With DFT-PBE, we obtain for In2GaAl3P6 (P-4m2) ((110) plane strained biaxially by -1%) a hole mass (harmonic mean over directions) of 0.271 m_e.

Calculations on Ge4SSe3 (Pm) with GLLB-SC (remark: doubtful) yield a hole mass (harmonic mean over directions) of 0.642 m_e.

With LAK, we obtain for PbHgSSe (R3m) a hole mass (harmonic mean over directions) of 0.671 m_e.

Calculations on Rb2AgBiCl6 (Fm-3m) with LDA (VWN) yield a hole mass (harmonic mean over directions) of 0.405 m_e.

With DFT-PBE, we obtain for Hf2ZrTiO8 (P-42m) ((001) plane strained biaxially by -1.5%) (remark: doubtful) a hole mass (harmonic mean over directions) of 2.529 m_e and an energy relative to the unstrained cell of 6.880 meV/atom.

Calculations on rock-salt BaS (Fm-3m) (+1.5% biaxial strain in the (001) plane) with DFT-r2SCAN yield a hole mass (harmonic mean over directions) of 0.612 m_e.

With DFT-PBE, we obtain for zinc-blende AlAs (F-43m) (-0.75% uniaxial strain along [111]) a hole mass (harmonic mean over directions) of 0.228 m_e, an energy relative to the unstrained cell of 0.523 meV/atom and a uniaxial stress, positive in tension of -0.917 GPa.

Calculations on HfO2 (P3121) (+1.5% shear strain between [11-20] and [1-100]) with DFT-PBEsol (remark: doubtful) yield a hole mass (harmonic mean over directions) of 1.989 m_e.

Calculations on CaAl2HfO6 (P4/mmm) with DFT-r2SCAN yield a hole mass (harmonic mean over directions) of 0.829 m_e.

With DFT-PBE, we obtain for BiSbS3 (C2) ((100) plane strained biaxially by +3.6%) a hole mass (harmonic mean over directions) of 1.173 m_e, an energy relative to the unstrained cell of 7.269 meV/atom and a mean in-plane stress, positive in tension of 1.147 GPa.

Calculations on Al3P2As (P3m1) with MS2 yield a hole mass (harmonic mean over directions) of 0.355 m_e.

With DFT-PBE, we obtain for GaAl3O6 (Cm) ([001] axis strained by +1.6%, remaining dimensions unchanged) a hole mass (harmonic mean over directions) of 3.476 m_e.